First-principles data

Within r²SCAN, the ruthenium aluminum silicide Ru4AlSi3 (R-3m, No. 166) is found to have a shear modulus of 121 GPa and a Young's modulus of 315 GPa.
Within GGA-PBEsol, the lanthanum copper silicide LaCuSi3 (I4mm, No. 107) is found to have a density of 5.52 g/cm³, an energy above competing phases of 50 meV/atom and a states at Fermi level of 0.43 per eV per atom.
the platinum telluride Pt2Te3 (R-3m, No. 166) was studied in r²SCAN+rVV10, where its bulk modulus equals 64 GPa.
Within an index that was given by hand, stibiotantalite (TaSbO4) (gap: HSE06, wavelength: 193, period: 100, width: 30, height: 150) (remark: with an index that was given by hand) is found to have a wire-grid extinction ratio at 193 nm of 62.9 dB, a wire-grid transmittance at 193 nm of 28 %, a film's refractive index n at 193 nm of 2.21 and a film's extinction coefficient k at 193 nm of 1.18.
silicon monoselenide (P63mc, No. 186) (wavelength: 248) was studied in HSE06 with independent particles, where its absorption coefficient at 248 nm on HSE06's bands equals 83.56 per μm and its electronic permittivity by independent particles on HSE06's bands equals 5.88.
Within r²SCAN+rVV10, the lanthanum oxide La4O (Pm-3m, No. 221) is found to have a volume of 27.6 Å³ per atom.
Within HSE06, Sr3WO6 (P21/c) (temperature: 300) is found to have a lattice thermal conductivity along c at 300 K by the Boltzmann equation in HSE06 of 1.14 W/(m K).
Within r²SCAN, GaAgSeS (Cc, No. 9) is found to have a density of 5.19 g/cm³, an energy above competing phases of 3 meV/atom and a cohesive energy of 3.38 eV/atom.
the beryllium indium aluminum sulfide BeInAlS4 (I-4, No. 82) (bands: hse06, direction: fastest, kelvin: 300, field: 100, length: 50) was studied in ensemble Monte Carlo (on r²SCAN's valleys corrected by HSE06), where its maximum drift velocity of electrons equals 1.55 10⁷ cm/s, its field at which electrons reach 90% of their maximum velocity equals 99 kV/cm, its fall of the electrons' velocity between the field of its maximum and twice that field equals 18 %, its drift velocity of electrons at 100 kV/cm equals 1.40 10⁷ cm/s, its mean energy of electrons at 100 kV/cm equals 0.104 eV and its mean velocity of electrons over their first 50 nm at 100 kV/cm equals 1.33 10⁷ cm/s.
The (01-12) face of scandium titanium nitride ScTi2N3 (P-3m1, No. 164) was studied in r²SCAN, where its work function equals 2.48 eV.
ordered Co2Sn3Te1.5S1.5 (R-3, No. 148) (temperature: 300) was studied in r²SCAN, where its lattice thermal conductivity along c at 300 K by the Boltzmann equation in r2SCAN equals 1.31 W/(m K).
BiNi2Te3 (P-3m1) was studied in r²SCAN+rVV10, where its energy of formation equals -0.20 eV per atom.